Simulation summary

When N₃Sc₂Y (space group I4/mmm) is calculated with HSEsol, the calculated energy gap is 0.92 eV.
We ran HSE06@PBE on Al₅As₆In (space group Cm) and found that its calculated energy gap is 1.92 eV.
When La₂NiSe₆Si (space group P4/mmm) (cell parameters taken from La₂NiSiS₆) is calculated with HSEsol, the calculated energy gap is 0.00 eV.
We ran HSE03 on AlGa₂O₆Sc (space group R3) and found that its calculated energy gap is 5.55 eV.